Computed values

orthorhombic SrScAgSSe2 (#63); r²SCAN; formation energy: -1.66 eV/atom
monoclinic Hf4ZrS5Se5 (#8); HSE06+D3(BJ); computed largest E_g near the Fermi energy: 1.199 eV; computed energy gap between occupied and unoccupied states: 1.199 eV